First-principles data

With PBEsol, we obtain for Rb2ZnSnTe4 (space group I-42m) (-0.5% uniaxial strain along [001]) a harmonic average of the effective mass of holes over crystal directions of 0.650 m_0, a strain energy per atom of 0.145 meV/atom and a uniaxial tensile stress (negative in compression) of -0.228 GPa.

Calculations on Sn2HgZnS4 (space group Cm) with LDA yield a calculated lowest direct band-gap energy E_dir of 0.604 eV.

With v2-sregTM, we obtain for Mn₂AlIn (space group P4/mmm) a DOS within ~0.2 eV of E_F of 0.702 states/eV per atom, an average Fermi velocity of 3.740 10⁵ m/s, a near-E_F spin polarization of -37.17 % and a highest spin magnetic moment among all atomic sites of 2.756 μB.

With r²SCAN, we obtain for TaNbPd6 (space group P-6m2) (-1% biaxial strain in the (11-20) plane) a DOS within ~0.2 eV of E_F of 0.500 states/eV per atom, a strain energy per atom of 3.790 meV/atom and an average in-plane stress (tensile positive) of -3.978 GPa.